Calculated properties

## LaAu₈Al₄ [I4/mmm]
DFT-r2SCAN results
resistivity × MFP, worst axis: 17.3 ×10⁻¹⁶ Ω m²

## Nb2Ru3Ge2 [R3m]
DFT-r2SCAN results
CBM effective mass: 0.32 m_0

## Zr₂AuZn [Amm2]
DFT-r2SCAN results
number of electrons in occupied 4d states per Zr atom: 3.2
centroid of the occupied Zr 4d PDOS (EF = 0): -1.70 eV
number of electrons in occupied 5d states per Au atom: 9.5
centroid of the occupied Au 5d PDOS (EF = 0): -5.40 eV
number of electrons in occupied 3d states per Zn atom: 9.9
centroid of the occupied Zn 3d PDOS (EF = 0): -7.34 eV

## K₃Ca₂UTe₆ [C2/m]
r2SCAN+rVV10 shifted to the HSE06 gap results
refractive index n along [010] at λ = 589 nm: 2.34
589 nm refractive index for polarization 49° off the c-axis: 2.44
refractive index at 589 nm in a direction 31° from the a axis: 2.67